Calculated properties

When KPbIrH6 in P3m1 is calculated with PET-OMat-S (machine-learned potential) (remark: doubtful: it relaxed to a cell whose proportions differ from the given one's by over 8%), the VRH shear modulus G is 6.50 GPa, the Young's modulus (Voigt–Reuss–Hill average) is 16.73 GPa, the elastic stiffness constant C11 is 42.71 GPa, the elastic stiffness constant C12 is 11.21 GPa, the elastic stiffness constant C13 is 10.73 GPa and the elastic stiffness constant C33 is 8.74 GPa.